- ZnIn₃AsSe₄ in P1: HSE calculated widest gap near the Fermi level 1.671 eV, calculated gap between filled and empty levels 1.671 eV
- ZrFe₃B₂ in P6/mmm: GGA-PBEsol lattice constant a 4.845 Å, lattice constant c 3.028 Å, density 7.562 g/cm³, mean distance to the nearest neighbour 2.184 Å, mean distance from Fe to its 4 nearest neighbours 2.061 Å